Within r2SCAN, Co9YSi2 (I4_1/amd, no. 141) is found to have an elastic stiffness C11 of 306 GPa, an elastic stiffness C12 of 133 GPa, an elastic stiffness C13 of 115 GPa, an elastic stiffness C33 of 189 GPa, an elastic stiffness C44 of 48.7 GPa and an elastic stiffness C66 of 68.8 GPa.
Within r2SCAN, pseudowollastonite-type SrGeO3 (C2/c) is found to have an elastic stiffness C11 of 99.9 GPa, an elastic stiffness C12 of 39.7 GPa, an elastic stiffness C13 of 60.0 GPa, an elastic stiffness C22 of 98.0 GPa, an elastic stiffness C23 of 61.1 GPa and an elastic stiffness C33 of 140 GPa.
Ca2Pt6Si (C2/m) was studied in r2SCAN, where its elastic stiffness C46 equals -3.5 GPa.
Within r2SCAN, Al5PtNiLa (Imm2, no. 44) is found to have an elastic stiffness C44 of 54.4 GPa, an elastic stiffness C55 of 63.6 GPa and an elastic stiffness C66 of 83.6 GPa.